DFT results

scalar-relativistic PBE0 predicts that an isolated Ti⁰–Hf⁰ atom pair (lowest-energy state found, separate α and β spatial orbitals) (remark: unlike r2SCAN's) has a N_α − N_β at R = 1.3 Å of 2, a N_α − N_β at R = 1.4 Å of 2, a N_α − N_β at R = 1.5 Å of 2 and a N_α − N_β at R = 1.6 Å of 2.
RPBE//rev-vdW-DF2 gives the reaction cyclo[C(O)CCHCHCHCHCHCH]* + O* → cyclo[C(O)CCCHCHCHCHCH]* + OH* on Cu(111) (remark: not checked against measurements) a reaction energy at infinite separation of the adsorbed species of 0.02 eV.
PBE0-D3(BJ)//ωB97X-D3(BJ) gives gaseous Te(NHMe)2 (name: bis(methylamido)tellurium) (remark: not checked against measurements) a vertical ionization energy of 7.99 eV, an IP_ad of 7.27 eV, an EA_ad of 0.31 eV and a vertical electron detachment energy of the anion of 1.52 eV.
DD-r2SCAN gives a hydrogen–hydrogen defect pair (H_i–H_i) in zinc-blende Si0.5Ge0.5 (F-43m, cubic) (ordered alloy, lowest-energy configuration for each charge state) (remark: not checked against measurements) a relaxation volume in charge state 0 of 5.4 Å3, a biaxial strain coefficient of the defect formation energy ((001) plane, tensile positive), lowest value over all orientations, charge state 0 of -42 meV/%, a maximum dE_f/dε over defect orientations for biaxial tensile strain in the (001) plane, charge state 0 of -36 meV/%, a strain sensitivity of the defect formation energy under [110] uniaxial tensile stress, signed minimum over orientations (q = 0) of -20 meV/% and a highest slope of formation energy vs. tensile strain among defect orientations, uniaxial stress along [110], charge 0 of -17 meV/%.